Calculated properties

Calculations on a neutral Ge-on-Rh antisite in CaRhGe2 [C2/m] (32-atom cell) with r2SCAN+SOC yield a density of states within about 0.4 eV of the Fermi energy of 0.384 states/eV per atom.

With rSCAN, we obtain for tetrapalladium sulfide [P-42<sub>1</sub>c] a formation energy from the elements of -0.22 eV/atom. Experiment gives it a formation enthalpy of -67 kJ/mol (298 K).

With r2SCAN+D3(BJ), we obtain for Hf2Zr2VS10 [P3m1] a cell length a of 3.594 Å and a c lattice constant of 28.88 Å.

Calculations on a (010) slab of La<sub>6</sub>ZnIn<sub>5</sub> [Cmmm] (slab thickness = 16.4 Å) with AM05 (remark: doubtful: it includes the strain energy of another functional's geometry) yield an E<sub>surf</sub> of 0.85 J/m².

Calculations on a (100) slab of AcZn<sub>2</sub>VN<sub>4</sub> [I-42m] (slab thickness = 5.3 Å) with HSE06 yield an E<sub>surf</sub> of 1.16 J/m².

With HSE06, we obtain for a (100) slab of Au<sub>4</sub>Cu<sub>3</sub> [I4/mmm] (slab thickness = 5.8 Å) (remark: doubtful) a density of states within about 0.2 eV of the Fermi energy of 0.198 states/eV per atom.

Calculations on SrRh<sub>2</sub>As<sub>2</sub> [P2<sub>1</sub>/c] with r2SCAN+SOC (remark: doubtful: it includes the strain energy of another functional's geometry) yield a formation energy from the elements of -0.90 eV/atom.

With HSE06+D3(BJ), we obtain for Cl incorporated on the Se sublattice (site 1 of 5) in Hf<sub>2</sub>Pt<sub>3</sub>Se<sub>5</sub>Te<sub>5</sub> [Cm] (site fraction 1/10) a density of states within about 0.4 eV of the Fermi energy of 0.130 states/eV per atom.

Calculations on the (010) surface of Ba2HfOS3 [Immm] (10.0 Å film) with r2SCAN yield an E<sub>surf</sub> of 0.68 J/m².

With PET-MAD-S 1.6+D3(BJ) (machine-learned potential), we obtain for P incorporated on the S sublattice in SnPt<sub>2</sub>SSe<sub>5</sub> [P3m1] (site fraction 1/4) an energy of substitution of 0.69 eV.

Calculations on a neutral Nb vacancy in a sheet of PtNb2S6 (27-atom cell) with HSE03 yield a WF of 5.18 eV.

Calculations on a (100) slab of Ag<sub>2</sub>Sn [I4/mmm] (slab thickness = 5.5 Å) with PBEsol+D3 yield a WF of 4.09 eV.